PdAuPb4 [I422] was studied in PET-OMAD-S (machine-learned potential), where its Debye temperature (elastic) equals 126.2 K.